Task: estimate the HSE06 hybrid DFT result for LaYN2 (P4/mmm) (remark: doubtful: it includes the strain energy of another functional's geometry).
Answer: mixing energy relative to LaN and YN in the Fm-3m structure 94.04 meV per atom